DFT results

Within r²SCAN, Ca2Ni6GeC [R-3m, no. 166] is found to have an enthalpy of formation of -0.26 eV per atom.